r2SCAN+rVV10 predicts that amorphous Te₄₀As₃₆Ge₂₄ (remark: a learned potential made the glass) has a phonon heat capacity C_v(100 K) in the harmonic approximation of 0.191 J/g·K, a phonon heat capacity C_v(150 K) in the harmonic approximation of 0.223 J/g·K, a phonon heat capacity C_v(200 K) in the harmonic approximation of 0.238 J/g·K, a phonon heat capacity C_v(250 K) in the harmonic approximation of 0.246 J/g·K, a phonon heat capacity C_v(300 K) in the harmonic approximation of 0.250 J/g·K and a phonon heat capacity C_v(400 K) in the harmonic approximation of 0.255 J/g·K.

r2SCAN+rVV10 predicts that amorphous Si44C26H24O6 at 2.116 g/cm³ (remark: a learned potential made the glass) has a phonon heat capacity C_v(500 K) in the harmonic approximation of 1.11 J/g·K and a phonon heat capacity C_v(600 K) in the harmonic approximation of 1.19 J/g·K.

r2SCAN gives amorphous Fe73B17Cr10 (remark: a learned potential made the glass) a phonon heat capacity C_v(100 K) in the harmonic approximation of 0.238 J/g·K, a phonon heat capacity C_v(150 K) in the harmonic approximation of 0.337 J/g·K, a phonon heat capacity C_v(200 K) in the harmonic approximation of 0.395 J/g·K, a phonon heat capacity C_v(250 K) in the harmonic approximation of 0.430 J/g·K, a phonon heat capacity C_v(300 K) in the harmonic approximation of 0.453 J/g·K and a phonon heat capacity C_v(400 K) in the harmonic approximation of 0.479 J/g·K.

r2SCAN+rVV10 gives amorphous As₅₀Se₃₀Sn₁₅Sb₅ (remark: a learned potential made the glass) a phonon heat capacity C_v(100 K) in the harmonic approximation of 0.213 J/g·K, a phonon heat capacity C_v(150 K) in the harmonic approximation of 0.250 J/g·K, a phonon heat capacity C_v(200 K) in the harmonic approximation of 0.267 J/g·K, a phonon heat capacity C_v(250 K) in the harmonic approximation of 0.276 J/g·K, a phonon heat capacity C_v(300 K) in the harmonic approximation of 0.281 J/g·K and a phonon heat capacity C_v(400 K) in the harmonic approximation of 0.286 J/g·K.

r2SCAN+rVV10 predicts that amorphous Al₂O₃-SiO₂ (37.9 mol% Al₂O₃, balance SiO₂) (remark: a learned potential made the glass) has a phonon heat capacity C_v(500 K) in the harmonic approximation of 0.993 J/g·K and a phonon heat capacity C_v(600 K) in the harmonic approximation of 1.05 J/g·K.

r2SCAN+rVV10 predicts that amorphous Zn₀.₆₇In₀.₂Ga₀.₁₃O₁.₁₆₅ (remark: a learned potential made the glass) has a phonon heat capacity C_v(500 K) in the harmonic approximation of 0.522 J/g·K and a phonon heat capacity C_v(600 K) in the harmonic approximation of 0.536 J/g·K.

r2SCAN+rVV10 predicts that amorphous Zr59Hf41 oxide (remark: a learned potential made the glass) has a phonon heat capacity C_v(100 K) in the harmonic approximation of 0.142 J/g·K, a phonon heat capacity C_v(150 K) in the harmonic approximation of 0.220 J/g·K, a phonon heat capacity C_v(200 K) in the harmonic approximation of 0.280 J/g·K, a phonon heat capacity C_v(250 K) in the harmonic approximation of 0.325 J/g·K, a phonon heat capacity C_v(300 K) in the harmonic approximation of 0.357 J/g·K and a phonon heat capacity C_v(400 K) in the harmonic approximation of 0.398 J/g·K.

r2SCAN+rVV10 gives amorphous Si–B–N–H (10 at.% Si, 20 at.% B, 30 at.% N and 40 at.% H, 2.261 g/cm3) (remark: a learned potential made the glass) a phonon heat capacity C_v(100 K) in the harmonic approximation of 0.215 J/g·K, a phonon heat capacity C_v(150 K) in the harmonic approximation of 0.400 J/g·K, a phonon heat capacity C_v(200 K) in the harmonic approximation of 0.590 J/g·K, a phonon heat capacity C_v(250 K) in the harmonic approximation of 0.780 J/g·K, a phonon heat capacity C_v(300 K) in the harmonic approximation of 0.959 J/g·K and a phonon heat capacity C_v(400 K) in the harmonic approximation of 1.27 J/g·K.